{"formula": "Cu3In", "sg": "P63/mmc", "xc": "r2SCAN meta-GGA", "net magnetization [μB per atom]": 0.0}
{"formula": "double perovskite Ca₂LuSbO₆", "xc": "r2SCAN meta-GGA", "net magnetization [μB per atom]": 0.0}
{"formula": "ZnNi₄O₆", "sg": "Cmcm", "xc": "r2SCAN meta-GGA", "net magnetization [μB per atom]": 0.0}
{"formula": "Nb₄PtZn₂", "sg": "Cmmm", "xc": "r2SCAN meta-GGA", "net magnetization [μB per atom]": 0.0}
{"formula": "Sr₂Hf₃Te₂", "sg": "I4/mmm", "xc": "r2SCAN meta-GGA", "net magnetization [μB per atom]": 0.0}
{"formula": "Ti₂MoTe₂S₄", "sg": "P2₁/m", "xc": "r2SCAN+rVV10", "net magnetization [μB per atom]": 0.0}
{"formula": "HgZnGa₃As₃Se₂", "sg": "Cm", "xc": "r2SCAN+rVV10", "net magnetization [μB per atom]": 0.0}
{"formula": "CsIr₂Al₉", "sg": "I4₁/amd", "xc": "r2SCAN meta-GGA", "net magnetization [μB per atom]": 0.0}
{"formula": "CoAuO₂", "sg": "P6₃/mmc", "xc": "r2SCAN+U", "net magnetization [μB per atom]": 0.0}
{"formula": "Ba₂Gd₅Sb₃Te₄", "sg": "P3m1", "xc": "r2SCAN meta-GGA", "remark": "the magnetic order is undecided", "net magnetization [μB per atom]": 0.6}
{"formula": "Ba₃SrSc₂Nb₂O₁₁", "sg": "P4/mmm", "xc": "r2SCAN meta-GGA", "net magnetization [μB per atom]": 0.0}
{"formula": "Y₂ScIrW₂O₁₂", "sg": "P2₁", "xc": "r2SCAN meta-GGA", "net magnetization [μB per atom]": 0.0}
{"formula": "hexagonal Laves phase WBe₂", "xc": "DFT (PBEsol)", "net magnetization [μB per atom]": 0.0}
{"formula": "angelellite (Fe4O3(AsO4)2)", "sg": "P-1", "xc": "r2SCAN+U", "net magnetization [μB per atom]": 0.0}
{"formula": "Hf₂TaO₅N", "sg": "P2₁/c", "xc": "HSE06 hybrid DFT", "net magnetization [μB per atom]": 0.0}
{"formula": "YTi₅Pt₅AuSnGe₅", "sg": "Pmm2", "xc": "r2SCAN meta-GGA", "net magnetization [μB per atom]": 0.0}